Computed values

an additional O atom in a-Ti42Si8N50 (mean over cells, at the highest saddle of the easiest endless path) was studied in r²SCAN (remark: a learned potential made the glass), where its distance from O to the nearest host atom equals 1.87 Å and its coordination number of O equals 3.